DFT results

GGA-PBEsol predicts that barium zinc fluoride [Cmc21, No. 36] (-0.5% uniaxial strain parallel to [100]) has a lowest optical phonon at the zone centre (negative if imaginary) of 49.31 cm⁻¹, a mean electronic relative permittivity of 2.565 and a long-wavelength refractive index (mean over directions) of 1.602. When unstrained BaZnF4 (Cmc21) is measured, the refractive index is 1.499 (at 1060 nm, least principal value). PET-OMat-S (machine-learned potential) gives Ag3Cu3GaSb [R3m] a lowest optical phonon at the zone centre (negative if imaginary) of 21.37 cm⁻¹. DFT-LDA predicts that CeRu4P12 [Im-3, No. 204] has a lowest optical phonon at the zone centre (negative if imaginary) of 86.89 cm⁻¹. GGA-PBEsol gives hexagonal close-packed rhenium a lowest optical phonon at the zone centre (negative if imaginary) of 105.7 cm⁻¹. PET-OMat-S (machine-learned potential) predicts that a sheet of CdTiCl6 (+1.6% biaxial strain in its plane) has a lowest optical phonon at the zone centre (negative if imaginary) of 35.19 cm⁻¹. CHGNet 0.3.0 (machine-learned potential) predicts that B2 ScRu [Pm-3m, No. 221] ((001) in-plane biaxial strain of +1.5%) has a lowest optical phonon at the zone centre (negative if imaginary) of 104.3 cm⁻¹. PET-OMAD-S (machine-learned potential) gives ScBN2 [P4/mmm, No. 123] a lowest optical phonon at the zone centre (negative if imaginary) of -720.4 cm⁻¹. SevenNet-l3i5 (machine-learned potential) gives Zn2PbGeO6 [R3] a lowest optical phonon at the zone centre (negative if imaginary) of 96.08 cm⁻¹. SevenNet-l3i5 (machine-learned potential) predicts that Ge2ZrTiO6 [I4mm] has a lowest optical phonon at the zone centre (negative if imaginary) of -163.5 cm⁻¹. r²SCAN gives ordered Ge0.25Si0.75 [R3m, No. 160] (+2% biaxial strain parallel to (0001), zero out-of-plane strain) a lowest optical phonon at the zone centre (negative if imaginary) of 102.7 cm⁻¹. MACE-MPA-0 (machine-learned potential) predicts that ordered Mg0.2Cd0.8O [R-3m, No. 166] has a lowest optical phonon at the zone centre (negative if imaginary) of 56.15 cm⁻¹. MACE-MPA-0 (machine-learned potential) gives an isolated sheet of NbReS4 a lowest optical phonon at the zone centre (negative if imaginary) of 109.8 cm⁻¹. PBE+D3(BJ) predicts that zinc-blende cadmium(II) telluride [F-43m, No. 216] (+3.6% uniaxial strain parallel to [001]) has a lowest optical phonon at the zone centre (negative if imaginary) of 137.9 cm⁻¹. rigid-ion Morse (force field) predicts that wurtzite magnesium monoxide ((10-10) in-plane biaxial strain of +2%) has a lowest optical phonon at the zone centre (negative if imaginary) of 145.8 cm⁻¹. PET-OMat-S (machine-learned potential) gives Na2MgSn [P63/mmc, No. 194] (+3% biaxial strain parallel to (0001), zero out-of-plane strain) a lowest optical phonon at the zone centre (negative if imaginary) of 44.27 cm⁻¹. GGA-PBEsol gives Mg3Na2P2S [P4/mmm, No. 123] (-2.4% biaxial strain parallel to (001), zero out-of-plane strain) a lowest optical phonon at the zone centre (negative if imaginary) of 90.87 cm⁻¹. PET-OMat-S (machine-learned potential) predicts that an isolated sheet of indium(II) selenide (biaxial in-plane strain ε = +1%) has a lowest optical phonon at the zone centre (negative if imaginary) of 34.67 cm⁻¹. MACE-MPA-0 (machine-learned potential) gives ordered NaMg0.5Cd0.5 [P63/mmc, No. 194] (+4.5% uniaxial strain parallel to [1-100]) a lowest optical phonon at the zone centre (negative if imaginary) of 39.07 cm⁻¹. GGA-PBEsol gives CoRu [P4/nmm, No. 129] a lowest optical phonon at the zone centre (negative if imaginary) of 155.4 cm⁻¹. GGA-PBEsol predicts that ScGaN2 [P3m1] (on the lattice of ScInN2) has a lowest optical phonon at the zone centre (negative if imaginary) of 147.2 cm⁻¹ and a mean electronic relative permittivity of 7.277. PET-MAD-S 1.6 (machine-learned potential) gives LaRhSi3 [I4mm, No. 107] a lowest optical phonon at the zone centre (negative if imaginary) of 114.0 cm⁻¹. r²SCAN predicts that MgZn3O4 [C2/m] has a lowest optical phonon at the zone centre (negative if imaginary) of 136.1 cm⁻¹. PET-OMat-S (machine-learned potential) gives NbW [Cmmm, No. 65] (at 3 GPa) a lowest optical phonon at the zone centre (negative if imaginary) of 154.6 cm⁻¹. TPSS gives ordered Sn0.5Ge0.5O2 [Cmmm, No. 65] a lowest optical phonon at the zone centre (negative if imaginary) of 115.7 cm⁻¹.